Computed values

Calculations on In2GaAlTe4 (C2, monoclinic) with PBEsol yield a V/N of 31.7 Å³ per atom.

Calculations on a V_O⁰ center in Ba2OsInO6 (Fm-3m, cubic) (40-atom cell) with r2SCAN (remark: not the ground state) yield a net spin magnetic moment per cell of 12 Bohr magnetons and a maximum site-projected spin moment of 1.575 Bohr magnetons.

Calculations on a (0 1 0)-oriented Pd3CuGa2 surface (Ibam, orthorhombic) (19.7 Å film) with r2SCAN yield a mean nearest-neighbour distance of 2.492 Å, a z_max − z_min of the slab's atomic positions of 17.32 Å and a separation of the closest pair of atoms of 2.462 Å.

Calculations on a (11-20)-oriented Hf4SnC2Se surface (P-6m2, hexagonal) (5.0 Å film) with HSE06 yield an E_vac − EF of 3.50 eV.

With HSE06, we obtain for Li2TaO3 (Fddd, orthorhombic) a theoretical largest eigenvalue gap in the neighborhood of the Fermi level of 2.767 eV and a theoretical ε(lowest unoccupied) − ε(highest occupied) of 1.593 eV.

With OFR2, we obtain for Ti9FeAu17 (I4mm, tetragonal) an average DOS within approximately ±0.4 eV of the Fermi level of 0.543 states/eV per atom.

With HSEsol, we obtain for LaAuZnAs2 (P3m1) an average DOS within approximately ±0.4 eV of the Fermi level of 0.040 states/eV per atom.

Calculations on a neutral P interstitial in B4PAs2Sb (Pmm2) (64-atom cell) with r2SCAN+D3(BJ)-ATM yield a net spin magnetic moment per cell of 0.926 Bohr magnetons and a maximum site-projected spin moment of 0.089 Bohr magnetons.